{"compound": "In₃La₂YGa₃", "space_group": "Amm2, orthorhombic", "method": "WC", "calculated band gap [eV]": 0.00}